| formula | symmetry | case | functional | remark | conduction-band effective mass [m_0] |
|---|---|---|---|---|---|
| Cs2SBr3I3 | R3m | - | LDA | doubtful | 0.23 |
| In3GaAlP5 | Imm2 | - | rev-vdW-DF2 | - | 0.10 |
| matlockite-type SrFI | - | two-dimensional crystal, 1L | r2SCAN+D4+SOC | - | 0.43 |
| YSc2Al2GaN6 | C2 | - | PBE | - | 0.42 |